Computed values

When an O vacancy near the interface of monoclinic ZrO2 with its (001) face on amorphous SiO2 (interface 1, depth 0.6 Å into a-SiO2, CN(Si) = 1, CN(Zr) = 1) is calculated with TASK (remark: one site in one model; one charge is only metastable; the same calculation in HSE06 missed its lab check), the thermodynamic transition level ε(-1/-2) referenced to the valence band maximum of monoclinic ZrO2 is 5.37 eV.